Simulation summary

NbTiFe (Imma, no. 74) by r²SCAN (remark: doubtful) -> frequency of the lowest Γ-point optical mode (negative values denote imaginary frequencies) 83.40 cm-1
BaPb3O4 (I4mm, no. 107) by r²SCAN (remark: doubtful: it relaxed to a cell whose proportions differ from the given one's by over 8%) -> frequency of the lowest Γ-point optical mode (negative values denote imaginary frequencies) 59.60 cm-1